a-InGaZnO$_4$ at a low density of 5.24 g/cm³, 11 non-hydroxyl O atoms (those within 4 Å of the defect) at interstitial H (charge +1; as a hydroxyl; nearest metals Ga at 2.5 Å, Zn at 2.5 Å, Zn at 2.9 Å, In at 3.1 Å and In at 3.4 Å); DFT (r2SCAN) (remark: not checked against measurements; a learned potential made the glass; without the cell's charged background, about 0.2 eV higher per unit of positive charge); average initial-state O 1s BE shift vs. the same atoms in the defect-free cell: -0.05 eV
amorphous 1:3:2 indium-gallium-zinc oxide, O atom (bonded to 2 Ga and 1 Zn; 3.87 Å from the defect) at interstitial H (charge -1; as a hydroxyl; nearest metals Zn at 2.5 Å, In at 2.7 Å, Ga at 2.8 Å, In at 2.8 Å and In at 3.0 Å); LAK on r2SCAN geometries (remark: such values missed their lab check; a learned potential made the glass; metals trap two of the electrons, and in HSE06 such forms are almost never as stable as charge +1; includes a lasting rearrangement of the glass); NQCC C_Q for ¹⁷O: 4.97 MHz
monoclinic HfO2 [P21/c], C on O's site next to C on O's site, charge -1, spin 1/2, on the O site with 4 Hf at a mean 2.20 Å and the O site with 3 Hf at a mean 2.08 Å, about C1 symmetry, nucleus: C with 1 C at 1.47 Å and 4 Hf at 2.12 to 2.35 Å, part of the defect, 1.47 Å from the atom with the most spin; r2SCAN on HSE06 geometries; Voronoi spin population of the atom: 0.199 electrons
Si-Si scission by H2O(l) (Si model cluster: Si(SiH$_3$)$_2$(OH)-SiH$_3$), 2 further explicit waters, in pure water, a second alternative to the lowest path found, direct path with no adduct; PBE0-D3(BJ)/SMD//B3LYP-D4 (remark: this method missed its lab check); effective activation Gibbs energy at 25 °C (maximum rise above the lowest preceding minimum, reactants included): 118.6 kJ/mol